Simulation summary

According to r²SCAN, Pb3GeO8 (space group No. 71) has a formation energy per atom of -1.11 eV/atom.